DFT results

Compound & Space group & Method & Density of states within about 0.4 eV of the Fermi level [states/eV per atom] \\
\hline
NiS₆Ta₂ & #136 & r2SCAN+rVV10 & 0.410 \\